Q: What does r2SCAN+rVV10 give for m-phase ZrO2 with P21/c symmetry (+1% biaxial strain relative to the polar phase's (101) plane, lowest-energy orientation for this phase)?
A: The in-plane film stress, averaged over the two in-plane directions (tensile > 0) is 1.0 GPa.